Calculations on LaMgZn$_{2}$Si$_{2}$ [P$\bar{3}$m1] with DFT (r2SCAN) yield a plasma frequency of 5.09 eV, a rms Fermi velocity of 8.10 ×10⁵ m/s, a resistivity times mean free path of 16.1 ×10⁻¹⁶ Ω m², a lowest plasma frequency of 3.46 eV, a highest plasma frequency of 5.73 eV and a resistivity times mean free path along best axis of 12.9 ×10⁻¹⁶ Ω m². Calculations on Ca$_{2}$Ag$_{2}$In [Immm] with DFT (r2SCAN) yield a plasma frequency of 4.31 eV, a rms Fermi velocity of 6.63 ×10⁵ m/s, a resistivity times mean free path of 19.2 ×10⁻¹⁶ Ω m², a lowest plasma frequency of 3.10 eV, a highest plasma frequency of 5.64 eV and a resistivity times mean free path along best axis of 12.7 ×10⁻¹⁶ Ω m². With DFT (r2SCAN), we obtain for BaNi$_{3}$Ga$_{2}$ [C2/m] a plasma frequency of 3.46 eV, a rms Fermi velocity of 4.02 ×10⁵ m/s, a resistivity times mean free path of 17.3 ×10⁻¹⁶ Ω m², a lowest plasma frequency of 1.77 eV, a highest plasma frequency of 4.17 eV and a resistivity times mean free path along best axis of 12.2 ×10⁻¹⁶ Ω m². Calculations on RuRhZnSb [F$\bar{4}$3m] with DFT (r2SCAN) yield a plasma frequency of 4.37 eV, a rms Fermi velocity of 4.97 ×10⁵ m/s and a resistivity times mean free path of 16.8 ×10⁻¹⁶ Ω m². With DFT (r2SCAN), we obtain for Zr$_{2}$FeP [P2$_{1}$/m] a plasma frequency of 2.27 eV, a rms Fermi velocity of 2.62 ×10⁵ m/s, a resistivity times mean free path of 26.7 ×10⁻¹⁶ Ω m², a lowest plasma frequency of 1.54 eV, a highest plasma frequency of 2.79 eV and a resistivity times mean free path along best axis of 17.7 ×10⁻¹⁶ Ω m². Calculations on La$_{2}$Rh$_{4}$GeSi$_{3}$ [P$\bar{4}$m2] with DFT (r2SCAN) yield a plasma frequency of 4.08 eV, a rms Fermi velocity of 4.47 ×10⁵ m/s, a resistivity times mean free path of 14.0 ×10⁻¹⁶ Ω m², a lowest plasma frequency of 2.01 eV, a highest plasma frequency of 4.79 eV and a resistivity times mean free path along best axis of 10.3 ×10⁻¹⁶ Ω m². With DFT (r2SCAN), we obtain for Y$_{3}$MgPt$_{8}$ [R3m] a plasma frequency of 3.31 eV, a rms Fermi velocity of 4.26 ×10⁵ m/s, a resistivity times mean free path of 19.9 ×10⁻¹⁶ Ω m², a lowest plasma frequency of 3.29 eV, a highest plasma frequency of 3.36 eV and a resistivity times mean free path along best axis of 19.5 ×10⁻¹⁶ Ω m². Calculations on Y$_{3}$SbP$_{2}$ [P$\bar{3}$m1] with DFT (r2SCAN) yield a plasma frequency of 2.43 eV, a rms Fermi velocity of 5.94 ×10⁵ m/s, a resistivity times mean free path of 51.5 ×10⁻¹⁶ Ω m², a lowest plasma frequency of 2.02 eV, a highest plasma frequency of 2.60 eV and a resistivity times mean free path along best axis of 46.1 ×10⁻¹⁶ Ω m². Calculations on RuRh$_{5}$ [P4/mmm] with DFT (r2SCAN) yield a plasma frequency of 8.18 eV, a rms Fermi velocity of 5.51 ×10⁵ m/s, a resistivity times mean free path of 4.29 ×10⁻¹⁶ Ω m², a lowest plasma frequency of 6.91 eV, a highest plasma frequency of 8.75 eV and a resistivity times mean free path along best axis of 3.77 ×10⁻¹⁶ Ω m². With DFT (r2SCAN), we obtain for Ca$_{2}$RhIrSi$_{2}$ [Ibam] a plasma frequency of 3.13 eV, a rms Fermi velocity of 4.22 ×10⁵ m/s, a resistivity times mean free path of 22.7 ×10⁻¹⁶ Ω m², a lowest plasma frequency of 3.00 eV, a highest plasma frequency of 3.26 eV and a resistivity times mean free path along best axis of 22.0 ×10⁻¹⁶ Ω m². Calculations on Ti$_{2}$TaSe$_{6}$ [P$\bar{3}$1m] with r²SCAN+rVV10 yield a plasma frequency of 2.86 eV, a rms Fermi velocity of 4.13 ×10⁵ m/s, a resistivity times mean free path of 25.8 ×10⁻¹⁶ Ω m², a lowest plasma frequency of 1.08 eV, a highest plasma frequency of 3.42 eV and a resistivity times mean free path along best axis of 18.2 ×10⁻¹⁶ Ω m². Calculations on Sc$_{3}$Te$_{2}$Se$_{2}$ [C2/m] with r²SCAN+rVV10 yield a plasma frequency of 2.85 eV, a rms Fermi velocity of 4.41 ×10⁵ m/s, a resistivity times mean free path of 27.8 ×10⁻¹⁶ Ω m², a lowest plasma frequency of 2.60 eV, a highest plasma frequency of 2.98 eV and a resistivity times mean free path along best axis of 24.2 ×10⁻¹⁶ Ω m². With DFT (r2SCAN), we obtain for Zr3Ni12Al [P4/mmm] a plasma frequency of 2.07 eV, a rms Fermi velocity of 2.30 ×10⁵ m/s, a resistivity times mean free path of 37.4 ×10⁻¹⁶ Ω m², a lowest plasma frequency of 1.49 eV, a highest plasma frequency of 2.31 eV and a resistivity times mean free path along best axis of 30.7 ×10⁻¹⁶ Ω m². Calculations on ScMgIrPt [P4mm] with DFT (r2SCAN) yield a plasma frequency of 3.42 eV, a rms Fermi velocity of 6.02 ×10⁵ m/s, a resistivity times mean free path of 27.4 ×10⁻¹⁶ Ω m², a lowest plasma frequency of 3.12 eV, a highest plasma frequency of 3.94 eV and a resistivity times mean free path along best axis of 19.9 ×10⁻¹⁶ Ω m². With DFT (r2SCAN), we obtain for GdMgZn$_{2}$ [Fm$\bar{3}$m] a plasma frequency of 4.70 eV, a rms Fermi velocity of 7.25 ×10⁵ m/s and a resistivity times mean free path of 16.5 ×10⁻¹⁶ Ω m². Calculations on Y$_{3}$Co$_{2}$Si$_{7}$ [Amm2] with DFT (r2SCAN) yield a plasma frequency of 3.63 eV, a rms Fermi velocity of 4.23 ×10⁵ m/s, a resistivity times mean free path of 16.7 ×10⁻¹⁶ Ω m², a lowest plasma frequency of 2.06 eV, a highest plasma frequency of 4.35 eV and a resistivity times mean free path along best axis of 11.7 ×10⁻¹⁶ Ω m². Calculations on SrAlF$_{6}$ [R$\bar{3}$m] with DFT (r2SCAN) yield a plasma frequency of 1.12 eV, a rms Fermi velocity of 1.06 ×10⁵ m/s, a resistivity times mean free path of 51.6 ×10⁻¹⁶ Ω m², a lowest plasma frequency of 0.51 eV, a highest plasma frequency of 1.33 eV and a resistivity times mean free path along best axis of 38.7 ×10⁻¹⁶ Ω m². With r²SCAN+rVV10, we obtain for La3YSb2 [Immm] a plasma frequency of 2.63 eV, a rms Fermi velocity of 3.27 ×10⁵ m/s, a resistivity times mean free path of 25.5 ×10⁻¹⁶ Ω m², a lowest plasma frequency of 1.91 eV, a highest plasma frequency of 3.11 eV and a resistivity times mean free path along best axis of 18.7 ×10⁻¹⁶ Ω m². With DFT (r2SCAN), we obtain for Ba3MgSn [P21/c] a plasma frequency of 1.38 eV, a rms Fermi velocity of 2.33 ×10⁵ m/s, a resistivity times mean free path of 64.2 ×10⁻¹⁶ Ω m², a lowest plasma frequency of 0.95 eV, a highest plasma frequency of 1.71 eV and a resistivity times mean free path along best axis of 44.0 ×10⁻¹⁶ Ω m². With DFT (r2SCAN), we obtain for Fe$_{2}$Pd$_{8}$Pt [C2/m] a plasma frequency of 4.36 eV, a rms Fermi velocity of 4.20 ×10⁵ m/s, a resistivity times mean free path of 14.3 ×10⁻¹⁶ Ω m², a lowest plasma frequency of 3.93 eV, a highest plasma frequency of 4.74 eV and a resistivity times mean free path along best axis of 12.8 ×10⁻¹⁶ Ω m². Calculations on Sr$_{3}$Zn$_{4}$Si$_{4}$ [Immm] with DFT (r2SCAN) yield a plasma frequency of 3.00 eV, a rms Fermi velocity of 5.26 ×10⁵ m/s, a resistivity times mean free path of 31.6 ×10⁻¹⁶ Ω m², a lowest plasma frequency of 1.32 eV, a highest plasma frequency of 3.63 eV and a resistivity times mean free path along best axis of 21.9 ×10⁻¹⁶ Ω m². With DFT (r2SCAN), we obtain for LiLa2Pt4Ge3 [P-4m2] a plasma frequency of 3.75 eV, a rms Fermi velocity of 4.68 ×10⁵ m/s, a resistivity times mean free path of 17.5 ×10⁻¹⁶ Ω m², a lowest plasma frequency of 2.51 eV, a highest plasma frequency of 4.24 eV and a resistivity times mean free path along best axis of 13.9 ×10⁻¹⁶ Ω m². Calculations on Ca$_{5}$Al$_{2}$Sb [I4/mcm] with DFT (r2SCAN) yield a plasma frequency of 1.67 eV, a rms Fermi velocity of 2.57 ×10⁵ m/s, a resistivity times mean free path of 50.3 ×10⁻¹⁶ Ω m², a lowest plasma frequency of 1.65 eV, a highest plasma frequency of 1.70 eV and a resistivity times mean free path along best axis of 50.1 ×10⁻¹⁶ Ω m². With DFT (r2SCAN), we obtain for YMg$_{3}$Ag [P2$_{1}$/m] a plasma frequency of 3.54 eV, a rms Fermi velocity of 4.68 ×10⁵ m/s, a resistivity times mean free path of 20.2 ×10⁻¹⁶ Ω m², a lowest plasma frequency of 3.05 eV, a highest plasma frequency of 3.94 eV and a resistivity times mean free path along best axis of 16.8 ×10⁻¹⁶ Ω m².